Simulation summary

Crystal & System & Functional & Remark & Result \\
\hline
gaseous GeMe3(O2CH) & name: (formato)trimethylgermane & ωB97M-V//ωB97X-D3(BJ) & - & ΔE for cation relaxation from the neutral equilibrium structure -1.13 eV \\
the gas-phase dissociative ionization e⁻ + Ta(OMe)4 → Ta(OMe)3⁺ + OCH3 + 2 e⁻ & - & B2GP-PLYP-D3(BJ)//ωB97X-D3(BJ) & not checked against measurements & minimum energy thermochemically required for the reaction at 0 K 9.49 eV \\
gas-phase bond fission of CF3SO3H yielding CF3SO3 + H & parent molecule: trifluoromethanesulfonic acid & r2SCAN-D4//ωB97X-D3(BJ) & not checked against measurements & ΔE_diss(0 K) 4.26 eV \\
HCN* on Ru(10-11) & - & rev-vdW-DF2 & - & ΔE_ZPE,ads 0.04 eV; net Bader charge of the adsorbate -0.78 e; ΔWF on adsorption, 0.93 nm² per adsorbate -0.10 eV; upper end of the adsorbate's harmonic vibrational spectrum 2954 cm^-1 \\